Task: estimate the PBEsol+SOC result for tetragonal MoAu₂Cu [P4mm].
Answer: density of states within about 0.2 eV of the Fermi level 0.572 states/eV per atom

Q: What does LDA give for ZrTiAgIn [P4mm]?
A: The density of states within about 0.2 eV of the Fermi level is 0.922 states/eV per atom and the mean Fermi velocity is 2.931 10⁵ m/s.

Task: estimate the LDA+SOC result for cubic ScZrRhCu [F4̄3m].
Answer: density of states within about 0.2 eV of the Fermi level 0.778 states/eV per atom and mean Fermi velocity 3.739 10⁵ m/s

Q: What does HSE give for rhombohedral ZnLaPtAu [R3m]?
A: The density of states within about 0.2 eV of the Fermi level is 0.369 states/eV per atom and the mean Fermi velocity is 7.194 10⁵ m/s.

Task: estimate the HSE result for ZrTiSi4 [Amm2].
Answer: density of states within about 0.2 eV of the Fermi level 0.163 states/eV per atom

Task: estimate the MS2 result for tetragonal Ti₂ZrRh [P4/mmm].
Answer: density of states within about 0.2 eV of the Fermi level 1.053 states/eV per atom and mean Fermi velocity 2.719 10⁵ m/s

Q: What does rVV10 give for hexagonal ordered Hf₀.₅Zr₀.₅As₀.₅P₀.₅ [P6̄m2]?
A: The density of states within about 0.2 eV of the Fermi level is 0.266 states/eV per atom.

Task: estimate the LDA (VWN) result for VAu4 [I4/mmm] (+3% biaxial strain in the (001) plane).
Answer: density of states within about 0.2 eV of the Fermi level 0.670 states/eV per atom

Q: What does AM05 give for cubic ScHfRuCu [F4̄3m]?
A: The density of states within about 0.2 eV of the Fermi level is 0.603 states/eV per atom and the mean Fermi velocity is 4.462 10⁵ m/s.

Q: What does optB88-vdW give for monoclinic ordered HfS₀.₅Se₀.₅Te [Pm]?
A: The density of states within about 0.2 eV of the Fermi level is 0.114 states/eV per atom.

Q: What does r2SCAN-L give for trigonal HfNb₃CN₃ [P3m1]?
A: The density of states within about 0.2 eV of the Fermi level is 0.415 states/eV per atom.

Task: estimate the LAK result for trigonal ordered Ba₀.₅Ca₀.₅ZnAl [P3̄m1].
Answer: density of states within about 0.2 eV of the Fermi level 0.400 states/eV per atom

Task: estimate the MS-PBEl result for trigonal Nb₄Ti₃Mo₂ [P3̄m1].
Answer: density of states within about 0.2 eV of the Fermi level 1.385 states/eV per atom

Task: estimate the HSE result for tetragonal ordered Hf₀.₅Ti₀.₅Au [P4mm].
Answer: density of states within about 0.2 eV of the Fermi level 0.401 states/eV per atom and mean Fermi velocity 5.502 10⁵ m/s

Task: estimate the r²SCAN result for tetragonal La₂Pd₂PBiO₂ [P4mm] (at 2.5 gigapascals).
Answer: density of states within about 0.2 eV of the Fermi level 0.447 states/eV per atom

Task: estimate the HSE result for trigonal Ta₂CB [P3̄m1] (in the unit cell of Ta₂CN).
Answer: density of states within about 0.2 eV of the Fermi level 0.496 states/eV per atom

Q: What does HSE give for MgY2N [P63/mmc]?
A: The density of states within about 0.2 eV of the Fermi level is 0.856 states/eV per atom.

Q: What does optB86b-vdW give for hexagonal Ni₃In₂Ge [P6/mmm] ((112̄0)-plane biaxial strain: -2.4%, cell clamped out of plane)?
A: The density of states within about 0.2 eV of the Fermi level is 0.531 states/eV per atom.

Q: What does WC give for orthorhombic Rh₃PtAl₄ [Pmmm]?
A: The density of states within about 0.2 eV of the Fermi level is 0.275 states/eV per atom.

Task: estimate the GGA-PBEsol result for orthorhombic NbZr₃C₂N₂ [Cmmm] (in the unit cell of HfZr₃C₂N₂).
Answer: density of states within about 0.2 eV of the Fermi level 0.327 states/eV per atom

Q: What does OFR2 give for hexagonal BaHgSn [P6̄m2]?
A: The density of states within about 0.2 eV of the Fermi level is 0.389 states/eV per atom and the mean Fermi velocity is 2.971 10⁵ m/s.

Q: What does LDA give for trigonal LaScPd₂Ga₂ [P3̄m1]?
A: The density of states within about 0.2 eV of the Fermi level is 0.731 states/eV per atom.

Q: What does GGA-PBEsol give for hexagonal NbRu₅ [P6̄2m]?
A: The density of states within about 0.2 eV of the Fermi level is 0.997 states/eV per atom, the shear modulus (Hill average) is 165.1 GPa, the Young's modulus (Hill average) is 419.9 GPa, the elastic constant C11 is 511.6 GPa, the elastic constant C12 is 211.4 GPa and the elastic constant C13 is 179.5 GPa.

Task: estimate the LDA result for Nb3Au [P4/mmm].
Answer: density of states within about 0.2 eV of the Fermi level 0.900 states/eV per atom and mean Fermi velocity 3.794 10⁵ m/s